First-principles data

We ran rVV10 on silicon substituting for gallium (14-fold site) in cubic ScCoGa3 in Pm-3m, #221 (1 in 18) and found that its mean density of states in a window of roughly ±0.4 eV centred on EF is 0.502 states/eV per atom.